Calculated properties

* CaYPd2Sn2 [P-3m1, no. 164]: r²SCAN V/N 22.9 A^3/atom
* Cd2Be2SeTe3 [P3m1, no. 156]: SevenNet-l3i5 (machine-learned potential) (remark: without LO-TO splitting) highest-frequency Γ mode without LO–TO splitting 410 cm-1
* Ba2PdF6 [I4/mmm]: GGA-PBEsol (remark: doubtful: a missing or small moment may come from starting with too little spin, or none) formation energy from the elements -2.92 eV per atom
* YPd2 [Fd-3m]: PET-OMat-S (machine-learned potential) formation energy from the elements -0.81 eV per atom
* HfZr2Co9 [R-3m]: r²SCAN cell length a 4.725 Å, lattice parameter c 23.50 Å, D_calc 9.772 g/cm3, mean NN distance 2.444 Å, minimum first-shell distance around Hf 2.728 Å, maximum distance from Hf to its first-shell neighbors 3.240 Å
* Ti2PdS6 [P-1]: GLLB-SC (remark: doubtful) harmonic average of the effective mass of holes over crystal directions 1.069 m₀
* Co5Ni7 [C2/m, no. 12]: MEAM (force field) wavenumber of the lowest-lying optical phonon at the Brillouin zone centre (negative if imaginary) 153.4 cm-1
* BaCaTi2O6 [Pmm2, no. 25], (100)-plane biaxial strain: +2.4%, cell clamped out of plane: evGW@r2SCAN calculated Eg 5.47 eV